CrAu4 in I4/m, (110) surface, 13.8 Å film by PW91 (remark: doubtful: it includes the strain energy of another functional's geometry) -> surface energy γ 0.99 J/m2
fluorite-type cobalt disilicide(111) surface, film thickness 15.5 Å by PBE -> surface energy γ 1.45 J/m2
KNa₂AsO₄(100) surface in #121, film thickness 14.3 Å by LDA (remark: doubtful: it includes the strain energy of another functional's geometry) -> surface energy γ 0.70 J/m2
Cu₂InAlO₄(11-20) surface in #164, film thickness 7.8 Å by PBE -> surface energy γ 0.67 J/m2
TiW₅(010) surface in #65, film thickness 20.2 Å by PBEsol (remark: doubtful: it includes the strain energy of another functional's geometry) -> surface energy γ 3.54 J/m2
hcp metallic silver(10-10) surface, film thickness 12.3 Å by PBE (remark: doubtful: it includes the strain energy of another functional's geometry) -> surface energy γ 0.76 J/m2; vs experimental value: Ag (Fm-3m): mean surface energy 1.12 J/m² (solid at melting point)
rock-salt titanium(III) nitride(001) surface in #225, film thickness 6.3 Å by r²SCAN (remark: doubtful: it includes the strain energy of another functional's geometry) -> surface energy γ 1.38 J/m2
Pt2CdSn in P-6m2, (11-20) surface, 6.2 Å film by PBE -> surface energy γ 0.90 J/m2
PtSeTe(11-20) surface in #156, film thickness 7.9 Å by PET-OMat-S (machine-learned potential) -> surface energy γ 0.79 J/m2
W in Im-3m, (110) surface, 15.6 Å film by PBEsol -> surface energy γ 3.59 J/m2; vs experimental value: W (Im-3m): mean surface energy 2.9 J/m² (crystal-vapor)
WMo₃(110) surface in #123, film thickness 9.0 Å by PET-OMAD-S (machine-learned potential) -> surface energy γ 3.11 J/m2
Co in Fm-3m, (110) surface, 8.6 Å film by PBE (remark: doubtful: it includes the strain energy of another functional's geometry) -> surface energy γ 2.46 J/m2; vs experimental value: Co (Fm-3m): mean surface energy 1.95 J/m² (solid-vapour, near melting point)
HfW(100) surface in #65, film thickness 6.7 Å by r²SCAN (remark: doubtful: it includes the strain energy of another functional's geometry) -> surface energy γ 2.47 J/m2
MoSiC₂(11-20) surface in #160, film thickness 9.3 Å by PET-OMat-S (machine-learned potential) -> surface energy γ 1.84 J/m2
FeCoB₂(010) surface in #11, film thickness 9.0 Å by PBE -> surface energy γ 3.03 J/m2
dicesium trisulfide(100) surface in #36, film thickness 11.4 Å by LDA (remark: doubtful: it includes the strain energy of another functional's geometry) -> surface energy γ 0.31 J/m2
Ta2NbSi6 in C222, (001) surface, 6.6 Å film by PET-OMAD-S (machine-learned potential) -> surface energy γ 2.31 J/m2
HfTaN₂(11-20) surface in #187, film thickness 4.6 Å by vdW-DF2 (remark: doubtful: it includes the strain energy of another functional's geometry) -> surface energy γ 2.05 J/m2
α-moly disilicide(001) surface, film thickness 3.9 Å by PBE (remark: doubtful: it includes the strain energy of another functional's geometry) -> surface energy γ 2.31 J/m2
KAgSiO₃(001) surface in #15, film thickness 7.5 Å by PBEsol -> surface energy γ 0.25 J/m2
HfZrN₂(11-20) surface in #187, film thickness 4.7 Å by vdW-DF-cx (remark: doubtful: it includes the strain energy of another functional's geometry) -> surface energy γ 3.13 J/m2
Au₂In₃Sn(10-11) surface in #166, film thickness 4.0 Å by vdW-DF-C09 (remark: doubtful: it includes the strain energy of another functional's geometry) -> surface energy γ 0.90 J/m2
MoPb₂(0001) surface in #180, film thickness 10.1 Å by PBE (remark: doubtful: it includes the strain energy of another functional's geometry) -> surface energy γ 0.56 J/m2
In₂CTe(11-20) surface in #160, film thickness 4.0 Å by PET-OMat-S (machine-learned potential) -> surface energy γ 0.35 J/m2
Ga₃SbAs₂(11-20) surface in #156, film thickness 4.2 Å by PBE -> surface energy γ 0.37 J/m2
lutetium(III) fluoride(10-10) surface in #164, film thickness 13.4 Å by PBE -> surface energy γ 0.28 J/m2
HfZrC₂(110) surface in #123, film thickness 9.3 Å by PBE (remark: doubtful: it includes the strain energy of another functional's geometry) -> surface energy γ 1.68 J/m2
WMo in Cmmm, (100) surface, 6.3 Å film by PBEsol -> surface energy γ 3.99 J/m2
Hf₄PtCd(100) surface in #12, film thickness 5.8 Å by r²SCAN (remark: doubtful: it includes the strain energy of another functional's geometry) -> surface energy γ 2.78 J/m2
Ru₂GeSi(100) surface in #4, film thickness 4.8 Å by PBE -> surface energy γ 1.65 J/m2
rutile tungsten(IV) oxide(110) surface, film thickness 10.5 Å by PBE -> surface energy γ 1.68 J/m2
InAl3N4 in P3m1, (11-20) surface, 6.4 Å film by PBEsol -> surface energy γ 1.82 J/m2